DFT-HSE06 run on LaWB4 (Pbam) finished: calculated smallest direct band-gap energy Eg,dir = 0.50 eV, density ρ = 8.85 g/cm³, ΔE vs. competing phases = 11 meV/atom
DFT-HSE06 run on Mg11ZnN2O20H14F8 (#1) finished: calculated smallest direct band-gap energy Eg,dir = 4.95 eV
DFT-r2SCAN run on BONH2 (P21/c) finished: calculated band gap = 4.7 eV
DFT-r2SCAN run on Au2MgO4 (#88) finished: mean atomic volume = 12 Å³ per atom
AMSET in r²SCAN with spin-orbit coupling run on MgBe3Te4 (Pmn21), temperature: 300, carriers: holes, doping: 19 finished: p-type carrier mobility at 300 K computed with AMSET = 148 cm²/(V s), S (AMSET, p = 10¹⁹ cm⁻³, T = 300 K) = 222 μV K⁻¹, maximum p-type power factor at 300 K from AMSET = 11.8 μW/(cm K²)
DFT-r2SCAN run on TlCl3 (Fddd) finished: ΔEf = -0.9 eV atom⁻¹ [measured: TlCl3 (monoclinic, C2/m): formation enthalpy = -0.816 eV/atom (298 K)]
DFT-r2SCAN run on LaCaNa6Te2 (#129) finished: magnetic moment = 0.0 Bohr magnetons per atom
DFT-r2SCAN run on Be2K2Si3O9 (#14) finished: bulk modulus = 79 GPa
Boltzmann equation in the hybrid HSE06 run on scheelite-type ZnCaF4, temperature: 300 finished: HSE06 lattice thermal conductivity κ_lat at 300 K, averaged over x, y and z = 2.4 W/mK, min. principal κL (300 K, BTE, HSE06) = 2.08 W/mK, highest-to-lowest directional ratio of lattice thermal conductivity κl at 300 K obtained by solving the BTE with HSE06 = 1.25, average phonon linewidth-to-frequency ratio at 300 K from the Boltzmann transport equation with HSE06 = 4.82 %, off-diagonal fraction κOD/κL at 300 K from phonon Boltzmann transport at the HSE06 level = 23.43 %
DFT-HSE06 run on BeCaAsP (#11) finished: calculated smallest direct band-gap energy Eg,dir = 0.80 eV
Boltzmann equation in r²SCAN run on CaFe2O4-type Dy2BaO4, temperature: 300 finished: average lattice thermal conductivity at 300 K (r2SCAN) = 5.8 W/mK, lattice thermal conductivity along the least conductive direction at 300 K (BTE, r2SCAN) = 3.76 W/mK, anisotropy factor κ_lat(max)/κ_lat(min) at T = 300 K from the BTE with the r2SCAN meta-GGA = 2.41, mean relative phonon linewidth at 300 K (r2SCAN) = 2.3 %, coherence fraction κC/(κP + κC) at 300 K from r2SCAN BTE calculations = 7.00 %
DFT-r2SCAN run on Ta2Au3Cu3Te8 (#160) finished: mean atomic volume = 29 Å³ per atom
r²SCAN+rVV10 run on Hg2PoSe (#10) finished: mean atomic volume = 32 Å³ per atom
r²SCAN+rVV10 run on Ga5P3Se3 (#7) finished: magnetic moment = 0.0 Bohr magnetons per atom
r²SCANh, of the electrons alone, at long wavelengths run on Li2Si(CN2)3 (R-3c) finished: birefringence = 0.532, refractive index = 1.885
DFT-r2SCAN run on Au7Pd5 (#71) finished: magnetic moment = 0.0 Bohr magnetons per atom